## monoclinic AsNb2Ni(001) surface (P21/m, No. 11), non-spin-polarized
r²SCAN results
surface energy γ: 2.12 J/m²